Calculations on SnGaHf4N2 in P-6m2 with HSE06 yield a calculated band gap of 0.00 eV.